Calculated properties

According to r2SCAN+D3(BJ), Br substituting for Te (next to 3 Al) in AlGa3TeSe3 (P3m1) (1 out of 6) has a substitution energy E_sub of 0.48 eV.
At the DFT (r2SCAN) level, Ta substituting for Nb (site 1 of 3) in V2Nb3C2N3 (P3m1) (1 out of 12) shows a substitution energy E_sub of -0.06 eV.
According to r2SCAN+rVV10, Pb substituting for In (site 3 of 4) in In4ScY3N8 (Cm) (1 out of 8) has a substitution energy E_sub of 2.14 eV.
According to r2SCAN+D3(BJ)-ATM, vanadium substituting for Ga in digallium pentatelluride (I4/m) (1 out of 8) (remark: doubtful: it includes the strain energy of another functional's geometry) has a substitution energy E_sub of 0.54 eV.
According to PET-OMat-S (machine-learned potential), Se substituting for As in AgRb5As2 (R-3m) (1 out of 8) has a substitution energy E_sub of -1.18 eV.
According to r2SCAN+rVV10, Mn substituting for Pt (site 1 of 2) in Pt2Al (Pnma) (1 in 16) (remark: doubtful: it includes the strain energy of another functional's geometry) has a substitution energy E_sub of -0.16 eV.
According to DFT (r2SCAN), Br substituting for Cl (next to 1 Na and 1 Sc) in NaScIn2Cl6 (R3) (1 in 18) has a substitution energy E_sub of 0.43 eV.
According to DFT (LDA), Se substituting for Te (site 1 of 2) in ZnCu2SiSTe3 (Cm) (1 out of 12) (remark: doubtful: it includes the strain energy of another functional's geometry) has a substitution energy E_sub of -0.34 eV.
At the optB86b-vdW level, I substituting for Se in Al2GeSe (I-42d) (1 out of 10) (remark: doubtful: it includes the strain energy of another functional's geometry) shows a substitution energy E_sub of 1.77 eV.
At the r2SCAN+SOC level, Mg substituting for Ta in C15 V2Ta (Fd-3m) (1 out of 8) shows a substitution energy E_sub of 2.30 eV.
According to MS-PBEl, Ir substituting for Ru (site 1 of 2) in Ru3Hf5 (P4/mmm) (1 out of 12) (remark: doubtful: it includes the strain energy of another functional's geometry) has a substitution energy E_sub of -0.48 eV.
At the DFT (r2SCAN) level, Sc substituting for Ti in TiLu2MgO6 (P21/c) (1 out of 4) shows a substitution energy E_sub of 2.37 eV.
At the DFT-PBEsol level, Ge substituting for Ga (12-fold site) in Ga6Cu4Y (P-6m2) (1 out of 18) shows a substitution energy E_sub of 0.42 eV.
According to PET-MAD-S 1.6 (machine-learned potential), Ta substituting for Ti in AlPtCoTi (I-4m2) (1 out of 8) has a substitution energy E_sub of 0.95 eV.
At the hybrid DFT (HSE06) level, Sb substituting for Si in Zn2AuLaSi (C2) (1 out of 5) (remark: doubtful: it includes the strain energy of another functional's geometry) shows a substitution energy E_sub of -0.32 eV.
According to hybrid DFT (HSE06), Si substituting for Al in L21 AlFeCo2 (1 out of 8) (remark: doubtful: it includes the strain energy of another functional's geometry) has a substitution energy E_sub of -0.65 eV.
At the DFT-PBEsol level, La substituting for Zr in Sr2ZrPbO6 (P21/c) (1 in 4) shows a substitution energy E_sub of 3.81 eV.
According to r2SCAN+D4, Rb substituting for K in KGaH (C2/m) (1 in 24) has a substitution energy E_sub of 0.12 eV.
According to DFT (r2SCAN), Hf substituting for Nb in Au3NbZr4 (P4/mmm) (1 out of 4) has a substitution energy E_sub of -0.11 eV.
According to hybrid DFT (HSE06), vanadium substituting for Ti (5-fold site) in titanium(IV) oxide(B) (1 out of 12) has a substitution energy E_sub of 1.79 eV.
At the DFT (r2SCAN) level, Mg substituting for Zn (site 1 of 3) in Zn3HgCd3Te7 (R3m) (1 out of 9) shows a substitution energy E_sub of -1.08 eV.
At the DFT (r2SCAN) level, Y substituting for Zr (next to 12 Cr, 3 Ta and 1 Zr) in Zr3TaCr8 (Cm) (1 in 9) shows a substitution energy E_sub of 1.79 eV.
According to AM05, P substituting for Se in GaAuSe2 (P42/m) (1 out of 16) (remark: doubtful: it includes the strain energy of another functional's geometry) has a substitution energy E_sub of 1.83 eV.
According to optB86b-vdW, Bi substituting for Ge (9-fold site) in Pt5Ta4Ge5 (P1) (1 out of 10) (remark: doubtful: it includes the strain energy of another functional's geometry) has a substitution energy E_sub of 1.87 eV.